DFT results

* InGaAlN3 (space group P3m1), (11-20) surface, 6.5 Å film: DFT (PBEsol) electron affinity 4.32 eV
* Ga2NP (space group P3m1), (11-20) surface, 5.3 Å film: DFT (PBEsol) electron affinity 4.40 eV
* aluminum indium gallium arsenide AlInGa4As6 (space group #8), (010) face, 18.2 Å film: DFT (PBEsol) electron affinity 4.24 eV
* wurtzite MgSe(11-20) (space group #186), 8.4 Å film: PBE+D3(BJ) electron affinity 3.35 eV
* gallium aluminum arsenide GaAl2As3, (010)-oriented film, about 12 Å thick ({110} on the underlying cubic axes): DFT (PBE) electron affinity 4.08 eV
* indium scandium telluride InScTe3 (space group #8), freestanding sheet, 1 layer: DFT-LDA (remark: doubtful) electron affinity 4.99 eV
* cubic CeO2(111), 6.3 Å film: DFT (PBE) electron affinity 4.47 eV [experimental value: CeO2 (Fm-3m): electron affinity 4 eV (from conduction band minimum versus vacuum)]
* scandium oxide Sc2O3 (space group #167), (0001) face, 7.1 Å film: DFT (PBEsol) electron affinity 3.56 eV
* ordered CdSe0.2Te0.8(010) (space group #160), 9.3 Å film: DFT (PBE) electron affinity 4.05 eV
* Ga1 Ge1 Te1, freestanding sheet: HSE03 electron affinity 3.72 eV
* beta-GaAlO3(001), 11.0 Å film: DFT-LDA electron affinity 5.54 eV
* intermetallic MgLiBi(110) (space group #216), 4.6 Å film: DFT (PBE) (remark: doubtful: the cells may differ in a second way, such as a distortion that only some of them made, so their differences needn't come from the stated change) electron affinity 3.12 eV
* KO3Cl, (010) film, about 11 Å thick, with Se for the outermost O: PBEsol+D3(BJ) electron affinity 3.58 eV
* Ge1 S6 Se2 Si1 Sn2, freestanding sheet: PBEsol+D3(BJ) electron affinity 5.57 eV
* Sb2 Se2 Te1, bismuth substitutional on tellurium in a sheet, 1 in 7: HSE06 hybrid DFT (remark: doubtful: the k-points may have missed a band edge, or a crossing of bands) electron affinity 5.62 eV
* Br1 I1 S2 Sb2 (space group #31), freestanding sheet, 1 layer: PBE+D3(BJ) electron affinity 3.84 eV